Ta₂Co₃Si [P6₃/mmc] | PBEsol+SOC | DOS within ~0.4 eV of E_F: 1.019 states/eV per atom
W₄NiGaS₈ [F-43m] | DFT (PBEsol) (remark: doubtful: the average over energy may be far from the value at the Fermi level itself, and can even change the other way) | DOS within ~0.4 eV of E_F: 0.440 states/eV per atom
Hf₃Ge₂SiN₈ [R3m] | WC | DOS within ~0.4 eV of E_F: 0.125 states/eV per atom
Zr₆CN₅ [C2/m] | vdW-DF2 | DOS within ~0.4 eV of E_F: 0.319 states/eV per atom
Ni₃Ag₆In₂ [C2/m] | HSE12s+SOC | DOS within ~0.4 eV of E_F: 0.325 states/eV per atom
Cd4Cu2S5O [C2/m], at 7.5 GPa | DFT (PBEsol) | DOS within ~0.4 eV of E_F: 0.265 states/eV per atom
Ta₄MoSSe₉ [R3m], +2.4% biaxial strain in (0001), no Poisson relaxation | BEEF-vdW | DOS within ~0.4 eV of E_F: 0.560 states/eV per atom
Al₉Y₃N₂ [P-3m1], constrained to the Al₉In₃N₂ lattice | DFT (PBEsol) | DOS within ~0.4 eV of E_F: 0.447 states/eV per atom
Pd₂AlSn [P2₁/c], -0.8% strain applied along the [001] axis | hybrid DFT (HSE06) | DOS within ~0.4 eV of E_F: 0.223 states/eV per atom | energy difference ΔE with respect to the unstrained lattice: 0.392 meV/atom | stress along the uniaxial loading direction (positive for tension): -0.939 GPa
Y₃InN₂ [P6₃/mmc], at 12 gigapascals | DFT (r2SCAN) | DOS within ~0.4 eV of E_F: 0.315 states/eV per atom
Al₆N₂P₃Sb [Pm] | DFT (PBEsol) | DOS within ~0.4 eV of E_F: 0.100 states/eV per atom
Sc₄HfTaCo₆ [I4/mmm] | HSE12s | DOS within ~0.4 eV of E_F: 0.418 states/eV per atom | spin polarisation in the vicinity of the Fermi level: 17.86 % | maximum local spin moment: 1.801 μ_B
TiNiPt₂AlGa [Pmm2], Pmm2 ordering, 50% unlike pairs | DFT (r2SCAN) | DOS within ~0.4 eV of E_F: 0.620 states/eV per atom | E − E(Pmm2 order, 0% unlike pairs): -5.517 meV/atom
Ni₇PtSn₈ [P-3m1], -2.25% strain along [1-100], no Poisson relaxation | DFT (r2SCAN) | DOS within ~0.4 eV of E_F: 0.429 states/eV per atom | energy difference ΔE with respect to the unstrained lattice: 5.138 meV/atom | stress along the uniaxial loading direction (positive for tension): -4.350 GPa
SrCaIr3Rh [R-3m], R-3m order with 25% unlike pairs | DFT (PBEsol) | DOS within ~0.4 eV of E_F: 0.988 states/eV per atom | total-energy difference E − E(ordered R3m): -7.581 meV/atom
TiGe₂ [Pnma] | DFT (r2SCAN) (remark: doubtful: the cells may differ in a second way, such as a distortion that only some of them made, so their differences needn't come from the stated change) | DOS within ~0.4 eV of E_F: 0.311 states/eV per atom